DFT results

WC-type ZrSe in P-6m2, (10-10) facet by r2SCAN → surface energy 1.49 J/m2
Zr2Al3 in Fdd2, (1 1 0) facet by r2SCAN → surface energy 1.95 J/m2